DFT results

CCSD(T)//PBE0-D3(BJ) predicts that the gas-phase reaction Ir(C5Me5)(CO)2 → Ir(C5Me5)(CO) + CO (remark: not checked against measurements; a ground state's spin is unsure) has a bond dissociation enthalpy (BDE) at 298 K of 276.8 kJ mol⁻¹.
r2SCAN-D4//PBE0-D3(BJ) gives the gas-phase reaction AuCl(N2) → AuCl + N2 (remark: this method missed its lab check) a bond dissociation enthalpy (BDE) at 298 K of 137.6 kJ mol⁻¹.